Calculated properties

crystal	symmetry	system	functional	result
CsK3Cu3Ag	Pmm2	-	HSEsol+SOC	calculated VBM–CBM gap 0.00 eV
CaAuAlSi2	I-4m2, No. 119	-	LAK	average volume per atom 18.8 Å³/atom
MgZnO2	Cmmm, No. 65	biaxially strained by -1.5% in the (001) plane	r²SCAN	average volume per atom 12.2 Å³/atom
Sn2PbSi	P3m1	at 3 GPa	BEEF-vdW	near-Fermi-level density of states (DOS, window half-width ≈ 0.2 eV) 0.220 states/eV per atom